DFT results

amorphous Si3N4 with 4.3 NH2 and 4.3 NH per nm², reaction Ru(tmm)(CO)3 → Ru(tmm)(CO)2* + CO (Ru(tmm)(CO)3 = tricarbonyl(trimethylenemethane)ruthenium) at a full inhibitor layer of acetic acid (bound by AcOH + NH2* → C2H3O2* + NH3; 4.3 per nm²), 1.16 nm² cell by optB88-vdW//r2SCAN+rVV10 (remark: not checked against measurements; a spectator ligand has slipped on or left its metal; from a constrained structure, not a true saddle; its edge-sharing tetrahedra may be unusually reactive; one patch of a glass that a learned potential made; the constraint may raise the top; the slab has a lower form; the true top may be higher) → ΔE‡ relative to the separated reactants 1.52 eV, E_TS − E_IS, with the adsorbed state as initial state (IS) 2.34 eV, ΔE_TS = E_TS(with inhibitor) − E_TS(without inhibitor), best site on each surface 0.81 eV
bare W(110) surface, reaction [C6H13S]* + MoCl5 → Cl* + [C6H13S]MoCl4 at a full inhibitor layer of hexanethiol (bound by HexSH → C6H13S* + ½ H2; 6.1 per nm²), 1.48 nm² supercell by optB88-vdW//r2SCAN+rVV10 (remark: not checked against measurements; the top may be a constrained point on the way into the layer) → ΔE‡ relative to the separated reactants 2.82 eV
amorphous SiO2 surface bearing 4.1 OH groups per nm², reaction O-H* + Ru(tmm)(CO)3 → O-Ru(CO)3(tmm·H)* (Ru(tmm)(CO)3 = tricarbonyl(trimethylenemethane)ruthenium) at a full inhibitor layer of CF3COOH (bound by CF3COOH + OH* → C2O2F3* + H2O; 3.4 per nm²), less one molecule per cell,, 1.45 nm² supercell by ωB97M-V//r2SCAN+rVV10 (remark: not checked against measurements; from a constrained structure, not a true saddle; one patch of a glass that a learned potential made; the slab has a lower form) → ΔE‡ relative to the separated reactants 0.73 eV, E_TS − E_IS, with the adsorbed state as initial state (IS) 1.40 eV, ΔE_TS = E_TS(with inhibitor) − E_TS(without inhibitor), best site on each surface 0.60 eV
amorphous Al2O3 surface bearing 7.2 OH groups per nm², reaction [C6H6N]* + AlMe2(OiPr) → Me* + [C6H6N]AlMe(OiPr) (AlMe2(OiPr) = isopropoxodimethylaluminium) at a full inhibitor layer of aniline (bound by aniline + OH* → C6H6N* + H2O; 4.5 per nm²), 1.11 nm² supercell by r2SCAN+rVV10 (remark: not checked against measurements; a higher saddle may lie on the way; an unconfirmed saddle; one patch of a glass that a learned potential made; the slab has a lower form) → ΔE‡ relative to the separated reactants 2.22 eV, E_TS − E_IS, with the adsorbed state as initial state (IS) 2.75 eV
amorphous HfO2 with 6.7 OH per nm², reaction O-H* + HfCp2Me2 → O-Hf(C5H5)Me2* + CpH (HfCp2Me2 = bis(cyclopentadienyl)dimethylhafnium) at a full inhibitor layer of aniline (bound by aniline + OH* → C6H6N* + H2O; 4.2 per nm²), 1.19 nm² cell by rev-vdW-DF2//r2SCAN+rVV10 (remark: not checked against measurements; from a constrained structure, not a true saddle; one patch of a glass that a learned potential made) → ΔE‡ relative to the separated reactants 5.52 eV, E_TS − E_IS, with the adsorbed state as initial state (IS) 6.09 eV, ΔE_TS = E_TS(with inhibitor) − E_TS(without inhibitor), best site on each surface 5.29 eV
bare TiN(100), reaction Ru(EtCp)(dmpd) → Ru(dmpd)* + EtCp* (Ru(EtCp)(dmpd) = (2,4-dimethylpentadienyl)(ethylcyclopentadienyl)ruthenium) at a full inhibitor layer of butylphosphonic acid (bound by BuPO3H2 → PC4H10O3* + ½ H2; 5.6 per nm²), 1.78 nm² cell by r2SCAN+rVV10 (remark: not checked against measurements; a surface atom is drawn up, over an unknown barrier; from a constrained structure, not a true saddle; its electronic state is in doubt) → ΔE‡ relative to the separated reactants 10.79 eV, E_TS − E_IS, with the adsorbed state as initial state (IS) 11.26 eV, ΔE_TS = E_TS(with inhibitor) − E_TS(without inhibitor), best site on each surface 10.52 eV
bare Ru(0001) surface, reaction [C2H3O2]* + Ti(NMe2)4 → NMe2* + [C2H3O2]Ti(NMe2)3* (Ti(NMe2)4 = tetrakis(dimethylamido)titanium) at a full inhibitor layer of acetic acid (bound by AcOH → C2H3O2* + ½ H2; 7.6 per nm²), less one molecule per cell,, 1.57 nm² supercell by optB88-vdW//r2SCAN+rVV10 (remark: not checked against measurements) → ΔE‡ relative to the separated reactants 1.73 eV, E_TS − E_IS, with the adsorbed state as initial state (IS) 2.48 eV